First-principles data

Crystal	Symmetry	Functional	Result
Ca4GePt4Si3	R3	r2SCAN	ρ_calc 7.044 g/cc; mean NN distance 2.594 Å; lattice parameter a 9.025 Å; c 11.00 Å; average nearest-neighbor distance around Si (CN = 3) 2.304 Å; average nearest-neighbor distance around Ge (CN = 3) 2.398 Å
Ir2K2SeTe3	Cm	r2SCAN	ρ_calc 7.138 g/cc; mean NN distance 2.812 Å; lattice parameter a 15.24 Å; unit cell dimension b 4.064 Å; c 7.024 Å; β (conventional cell) 98.62 °
Al5As3PSb	Cm	PBEsol	ρ_calc 3.615 g/cc; mean NN distance 2.447 Å; lattice parameter a 21.10 Å; unit cell dimension b 4.056 Å; c 5.716 Å; β (conventional cell) 105.7 °
Al3GaHf8N4	R-3m	r2SCAN	ρ_calc 10.93 g/cc; mean NN distance 2.404 Å; lattice parameter a 6.344 Å; c 21.38 Å; average nearest-neighbor distance around Ga (CN = 12) 3.050 Å; average nearest-neighbor distance around Al (CN = 12) 3.053 Å